DFT results

## MgNb2C [Cm]
r2SCAN+SOC results
volume: 16.0 A^3/atom